First-principles data

We ran DD-r²SCAN on interstitial Rh in α-Al2O3 [R-3c] (net spin 0 μB at charge +3 and 1 μB at charge +2, in a metastable form at charge +3) and found that its generalized coordinate change ΔQ, charge states +3/+2 is 1.48 amu^½ Å and its max. atomic displacement, +3/+2 is 0.18 Å. When a missing Si atom in low quartz (SiO2) (net spin 1 μB at charge -3 and 0 μB at charge -4, in a metastable form at charge -3) is calculated with HISS (remark: an unsure charge correction), the generalized coordinate change ΔQ, charge states -3/-4 is 2.10 amu^½ Å and the max. atomic displacement, -3/-4 is 0.20 Å. We ran HISS on the O-Se pair (O_i–Se_Si) in Si (net spin 0 μB at charge +2 and 1 μB at charge +1) and found that its generalized coordinate change ΔQ, charge states +2/+1 is 2.06 amu^½ Å and its max. atomic displacement, +2/+1 is 0.23 Å. When Ti in an interstitial position in β-Si3N4 (net spin 2 μB at charge 0 and 1 μB at charge -1, in a metastable form at charge -1) is calculated with HISS (remark: one charge is never the lowest (negative U)), the generalized coordinate change ΔQ, charge states 0/-1 is 1.26 amu^½ Å and the max. atomic displacement, 0/-1 is 0.08 Å.